Simulation summary

Calculations on In4AlAs5 (I-4m2) (-1.6% uniaxial strain along [100]) with MACE-MPA-0 (machine-learned potential) yield a volume per atom of 28.1 Å³/atom.